Simulation summary

At the PBE level, RbMg4Bi3 (P4/mmm) shows a density of 5.00 g/cm³ and a cohesive energy (E_coh) of 2.16 eV/atom.